DFT results

## Ba15SrZr4Ti12O48 [R3m]
hybrid DFT (HSE06) results
calculated electronic band gap E_g with SOC included: 4.24 eV
ρ: 6.00 g cm⁻³
formation energy with respect to competing phases: 2 meV/atom

## Sr3GeO5 [I4/mcm]
DFT (r2SCAN) results
ΔH_f: -2.77 eV per atom

## Cu7Pd [Fm-3m]
DFT (r2SCAN) results
K_0: 166 GPa

## Rb2Pd3PtO6 [R-3m], (0001) surface
DFT (r2SCAN) results
γ_surf: 0.36 J m⁻²

## AlCr2O6 [P321]
DFT (r2SCAN) results
cell volume per atom: 9.0 Å³ per atom

## ZnMg2O3 [Immm]
hybrid DFT (HSE06) results
cell volume per atom: 9.4 Å³ per atom

## Hf2Al3 [Fdd2]
DFT (r2SCAN) results
ΔH_f: -0.48 eV per atom

## AlTaO4 [Pbcn], Li on Al's site
the study of a defect (r²SCAN, against HSE06's band edges) results
defect formation energy for a midgap Fermi level, minimized over the allowed atomic chemical potentials: 0.76 eV
formation energy of the defect on its preferred site (Fermi level at midgap, most favourable chemical potentials): 0.76 eV

## GaZr3C [Cmcm], (150) surface plane
DFT (PBEsol) results
electron work function: 3.55 eV

## In31PtTe16Se32 [Cm]
r²SCAN+rVV10 results
remark: the magnetic order is undecided
net spin moment: 0.01 μB per atom

## rock salt CaO
derived from a search for surface states (r²SCAN) results
semi-local surface gap normalised to the bulk value, E_g,surf/E_g,bulk: 83 %

## Pr3Si2S8Cl [C2/c], (312) surface
DFT (r2SCAN) results
γ_surf: 0.48 J m⁻²